We ran PET-MAD-S 1.6 (machine-learned potential) on Hf4C3N in P4/mmm, no. 123 (remark: without LO-TO splitting) and found that its highest phonon wavenumber at q = 0 (without LO–TO splitting) is 600 cm⁻¹.
When tetragonal LiYO2 in I41/amd is calculated with HSEsol+SOC (remark: without LO-TO splitting), the highest phonon wavenumber at q = 0 (without LO–TO splitting) is 526 cm⁻¹.
When Hf6NiAl2 in P-62m, no. 189 is calculated with r2SCAN (remark: without LO-TO splitting), the highest phonon wavenumber at q = 0 (without LO–TO splitting) is 321 cm⁻¹.
We ran PBEsol on Zr2ZnN in R-3m, no. 166 (remark: without LO-TO splitting) and found that its highest phonon wavenumber at q = 0 (without LO–TO splitting) is 526 cm⁻¹.
When Y2Co2RhSn in C2/m (on the lattice of Y2Co2RhGe) is calculated with PBEsol (remark: without LO-TO splitting), the highest phonon wavenumber at q = 0 (without LO–TO splitting) is 362 cm⁻¹.
We ran r2SCAN on Sb5AlN3P3 in P3m1, no. 156 (at the lattice parameters of In5AlN3P3) (remark: without LO-TO splitting) and found that its highest phonon wavenumber at q = 0 (without LO–TO splitting) is 658 cm⁻¹.
When LiZrSe2 in P-3m1 (-0.75% uniaxial strain along [0001]) is calculated with HSE06 (remark: without LO-TO splitting), the highest phonon wavenumber at q = 0 (without LO–TO splitting) is 332 cm⁻¹.
We ran PET-MAD-S 1.6 (machine-learned potential) on Rb2LiIrCl6 in I4/m, no. 87 (remark: doubtful; without LO-TO splitting) and found that its highest phonon wavenumber at q = 0 (without LO–TO splitting) is 340 cm⁻¹.
When LaMo2Si2C in P4/mmm, no. 123 (uniaxial [110] strain of +2.4%, laterally clamped) is calculated with PBEsol (remark: without LO-TO splitting), the highest phonon wavenumber at q = 0 (without LO–TO splitting) is 510 cm⁻¹.
When MgCu4Sn in F-43m, no. 216 (-2% (001) biaxial strain) is calculated with PET-OMAD-S (machine-learned potential) (remark: without LO-TO splitting), the highest phonon wavenumber at q = 0 (without LO–TO splitting) is 325 cm⁻¹.
We ran PBEsol on V2Ni3 in I4/mmm, no. 139 (remark: without LO-TO splitting) and found that its highest phonon wavenumber at q = 0 (without LO–TO splitting) is 304 cm⁻¹.
When SrPd2P4 in I4/mmm, no. 139 is calculated with HSE06 (remark: without LO-TO splitting), the highest phonon wavenumber at q = 0 (without LO–TO splitting) is 542 cm⁻¹.
We ran MACE-MPA-0 (machine-learned potential) on KB3S5 in P1, no. 1 (uniaxial [010] strain of -2.4%) (remark: without LO-TO splitting) and found that its highest phonon wavenumber at q = 0 (without LO–TO splitting) is 864 cm⁻¹.
We ran PBEsol on In2SbBi in I-42d, no. 122 (remark: without LO-TO splitting) and found that its highest phonon wavenumber at q = 0 (without LO–TO splitting) is 169 cm⁻¹.
We ran LDA on LiScC in F-43m (remark: without LO-TO splitting) and found that its highest phonon wavenumber at q = 0 (without LO–TO splitting) is 534 cm⁻¹.
When RaAuSeF in P4/nmm, no. 129 (at the lattice parameters of RaAuSF) is calculated with PBEsol (remark: without LO-TO splitting), the highest phonon wavenumber at q = 0 (without LO–TO splitting) is 270 cm⁻¹.
We ran AM05 on MgGeS2 in R-3m, no. 166 (remark: without LO-TO splitting) and found that its highest phonon wavenumber at q = 0 (without LO–TO splitting) is 271 cm⁻¹.
We ran LDA on ordered GaTe0.5S0.5 in P6_3mc, no. 186 (P = 1 GPa) (remark: without LO-TO splitting) and found that its highest phonon wavenumber at q = 0 (without LO–TO splitting) is 325 cm⁻¹.
When Al5N2P3 in R3m, no. 160 is calculated with PBEsol (remark: without LO-TO splitting), the highest phonon wavenumber at q = 0 (without LO–TO splitting) is 697 cm⁻¹.
We ran PET-OMAD-S (machine-learned potential) on Ir4P4TeSe3 in R3, no. 146 (at the lattice parameters of Ir4As4TeSe3) (remark: without LO-TO splitting) and found that its highest phonon wavenumber at q = 0 (without LO–TO splitting) is 374 cm⁻¹.
When SrCaAu2Sn2 in P-3m1 is calculated with HSE06 (remark: without LO-TO splitting), the highest phonon wavenumber at q = 0 (without LO–TO splitting) is 206 cm⁻¹.
We ran PET-OMat-S (machine-learned potential) on Mg6PtAg in I4/mmm, no. 139 (remark: without LO-TO splitting) and found that its highest phonon wavenumber at q = 0 (without LO–TO splitting) is 271 cm⁻¹.
We ran LDA on ZrAl2 in P6/mmm, no. 191 (remark: without LO-TO splitting) and found that its highest phonon wavenumber at q = 0 (without LO–TO splitting) is 415 cm⁻¹.
When SrLaS2F in P4/nmm, no. 129 is calculated with r2SCAN (remark: without LO-TO splitting), the highest phonon wavenumber at q = 0 (without LO–TO splitting) is 375 cm⁻¹.